Calculated properties

- polar Pca2₁ phase of ZrO₂ with 12.5 cat.% Ti, biaxially strained (+2%) (111) film, single Zr₂₈Ti₄O₆₄ SQS, coherent polarization reversal, O-crossing path through Pbcm (cation planes traversed): HSE06 on r2SCAN+rVV10 geometries (remark: the polar phase is strongly distorted) calculated band gap (at the transition state) 4.5 eV